Formula	Case	Method	Remark	Ionization potential [eV]
MgCdCl4	sheet	PBE	-	7.96
Sb₂Se₂Te	2D sheet	HSE06@PBE	doubtful	5.49
PbS	sheet, on the lattice of PbSe	r²SCAN	-	5.05
GST-124 (GeSb₂Te₄)	2D sheet	HSE06	doubtful: the step to a band edge, which was taken from another method's bands, may not hold here	4.72
As₂STe₂	2D sheet	PBE+D3	doubtful	5.92
indium(II) sulfide (InS)	2D sheet	PBEsol	-	5.76
In₅GaS₆	2D sheet, same cell size and shape as In₅GaSe₆	r²SCAN+rVV10	doubtful	6.32
WS2	sheet, +1.5% uniaxial strain along a shortest lattice vector	rSCAN	-	5.94
GaS	sheet, +3% uniaxial strain in its plane, at right angles to a shortest lattice vector	PBE	-	6.20
ZrSnS₂Se₂	2D sheet, +2% uniaxial strain along the shortest lattice vector, other dimensions fixed	LAK	doubtful	6.52
SbGaSe₂Te	2D sheet, strained -0.5% along both in-plane axes	PW91	doubtful	4.53
InSb₃Se₃Te₃	2D sheet	LDA	doubtful	5.44